Calculated properties

- MoSnSSe3 [No. 8], free-standing 2D crystal, 1 ML: PBE+D3(BJ) work function 5.31 eV
- hexagonal GaTe [P63/mmc], sheet, 2 layers: PBE+D3(BJ) cleavage energy 0.31 J/m2
- hcp Al [P63/mmc], (10-10) surface, 7.4 Å film: revPBE density of states within about 0.4 eV of the Fermi level 0.474 states/eV per atom
- MoSeTe [P-3m1], sheet, 1 layer: PBE+D3(BJ) cleavage energy 0.58 J/m2
- SnSiC2 [P3m1], In substituting for Sn (site 2 of 3), 1 in 9: RPBE computed widest gap near the Fermi level 1.042 eV, computed gap between filled and empty levels 0.000 eV
- GaW3N [No. 221], S_N, with 14.3% sulfur: DFT (PBEsol) density of states within about 0.4 eV of the Fermi level 0.450 states/eV per atom
- Mo2W3Nb2(100) surface [No. 12], film thickness 4.9 Å: DFT-LDA work function 4.19 eV
- SnPbS2 [No. 2], V_S[0] (next to 4 Pb and 2 Sn), 32 atoms per supercell, pure elements as reference: PET-OMat-S (machine-learned potential) formation energy 1.93 eV
- Ta2W2Se5Te3 [P3m1], neutral Te-on-W antisite (next to 6 Se), 36-atom cell: optB88-vdW density of states within about 0.4 eV of the Fermi level 0.428 states/eV per atom
- NiClI [No. 160], free-standing 2D crystal, 2 monolayers: DFT-LDA (remark: doubtful) cleavage energy 0.76 J/m2
- SnO2 [Cmmm], under -2.4% of biaxial strain in the (110) plane: HSE06@PBE computed widest gap near the Fermi level 2.857 eV, computed gap between filled and empty levels 2.857 eV; vs experiment: unstrained SnO2 (rutile, P42/mnm): band gap = 3.59 eV
- MoW2O9 [P-3m1]: DFT (PBEsol) volume 13.7 Å³/atom